Calculated properties

Within HSE06 + Boltzmann transport with a constant mean free path, Nb5GaSn2 in I4/mcm, tetragonal (r2SCAN lattice parameters and atomic positions) (remark: not checked against measurements) is found to have a transverse orbital magnetoresistance ratio averaged over three axes for field times mean free path of 100 T nm of 4.9 %, a transverse orbital magnetoresistance ratio averaged over three axes for field times mean free path of 1000 T nm of 74 %, an orbital LMR at B × MFP = 100 T nm (mean of three axes) of 2.3 % and an orbital LMR at B × MFP = 1000 T nm (mean of three axes) of 21 %.
Within PBEsol + Boltzmann transport with a constant mean free path, CaGe in Cmcm, orthorhombic (r2SCAN cell and atomic positions, with b > a > c) (remark: not checked against measurements) is found to have a transverse orbital magnetoresistance ratio averaged over three axes for field times mean free path of 100 T nm of 0.77 %, a transverse orbital magnetoresistance ratio averaged over three axes for field times mean free path of 1000 T nm of 30 %, an orbital LMR at B × MFP = 100 T nm (mean of three axes) of 0.30 % and an orbital LMR at B × MFP = 1000 T nm (mean of three axes) of 7.8 %.
MnP-type platinum monosilicide (r2SCAN-optimized geometry with lattice parameters b < a < c) was studied in HSE06 + Boltzmann transport with a constant mean free path (remark: not checked against measurements; the lattice has imaginary phonons at 295 K in one or more functionals), where its transverse orbital magnetoresistance ratio averaged over three axes for field times mean free path of 100 T nm equals 1.4 %, its transverse orbital magnetoresistance ratio averaged over three axes for field times mean free path of 1000 T nm equals 33 %, its orbital LMR at B × MFP = 100 T nm (mean of three axes) equals 0.47 % and its orbital LMR at B × MFP = 1000 T nm (mean of three axes) equals 9.7 %.
Within HSE06 + Boltzmann transport with a constant mean free path, Y5S7 in C2/m (r2SCAN structure, axes b < c < a) (remark: not checked against measurements) is found to have a transverse orbital magnetoresistance ratio averaged over three axes for field times mean free path of 100 T nm of 0.85 %, a transverse orbital magnetoresistance ratio averaged over three axes for field times mean free path of 1000 T nm of 45 %, an orbital LMR at B × MFP = 100 T nm (mean of three axes) of 0.18 % and an orbital LMR at B × MFP = 1000 T nm (mean of three axes) of 7.1 %.